Simulation summary

PdCoGeSi (Pmn2₁) was studied in PBE, where its ΔEf equals -0.38 eV per atom.

Within PBEsol+D3(BJ), In₂GaAs₃ (Cm) (Cm-ordered) is found to have a ΔEf of -0.17 eV per atom.

ordered Sn₀.₅Si₀.₅O₂ (P-42₁m) was studied in r2SCAN+D3(BJ)-ATM, where its ΔEf equals -2.30 eV per atom.

Within vdW-DF-cx, LuCu₂Tl (Fm-3m) is found to have a ΔEf of -0.15 eV per atom.

Within rSCAN, ZrTi₂PdSi₄ (Pm) (remark: doubtful: it includes the strain energy of another functional's geometry) is found to have a ΔEf of -0.61 eV per atom.

Within PBE, BaPt2Se3 (P41212) is found to have a ΔEf of -0.89 eV per atom.

niobium pentoxide (Pbam) was studied in PBEsol, where its ΔEf equals -2.63 eV per atom. In the lab, Nb2O5 (phase not stated) shows a formation enthalpy of -1903.3 kJ/mol.

TiMoRu₂ (P4/mmm) was studied in r2SCAN, where its ΔEf equals -0.31 eV per atom.

Within revPBE, Cd3Pb2Se4Te (Cm) (remark: doubtful: it includes the strain energy of another functional's geometry) is found to have a ΔEf of -0.49 eV per atom.

Within PBE, WTiO4 (Cmmm) is found to have a ΔEf of -2.43 eV per atom.

ordered Mg₀.₅Cd₀.₅GeO₂ (Pm) was studied in PBE, where its ΔEf equals -1.40 eV per atom.

Hg₂MgZn₃Se₆ (Cm) was studied in PBE, where its ΔEf equals -0.65 eV per atom.